Rb2PbCdCl6 (P4/mmm) by PBEsol → lattice constant a 5.449 Å, length of lattice vector c 10.63 Å, volumetric mass density 3.699 g/cm³, avg. NN distance rNN 2.830 Å